DFT results

InGaZnO₄ (amorphous, low density, 5.24 g/cm³), O atom (of a hydroxyl; neighbours Zn at 2.08 Å (which has 4 O), In at 2.21 Å (6 O), In at 2.47 Å (6 O); H at 0.976 Å; 0.98 Å from the defect) at an O vacancy holding two H (charge +2; as one H on metal and a hydroxyl; the missing O was bonded to 1 In, 1 Ga and 1 Zn; nearest metals Ga at 1.6 Å, Zn at 2.0 Å, Zn at 3.0 Å, In at 3.0 Å and In at 3.6 Å); HSE06 ΔSCF on r2SCAN geometries (remark: a learned potential made the glass; without the cell's charged background, about 0.2 eV higher per unit of positive charge); E_B(O 1s) − ⟨E_B(O 1s, defect-free film)⟩: 1.93 eV